Calculated properties

Ti3Nb (Pmmn)
functional: r2SCAN
n(Ti 3d) per atom summed over filled states: 2.9
Ti 3d-band center vs. EF (occupied states): -1.36 eV
n(Nb 4d) per atom summed over filled states: 4.6
Nb 4d-band center vs. EF (occupied states): -1.69 eV

ytterbium beryllium silicide (YbBe2Si2) (P4/nmm, no. 129)
functional: r2SCAN
dNN(Be–Si): 2.23 Å
dNN(Yb–Be): 2.94 Å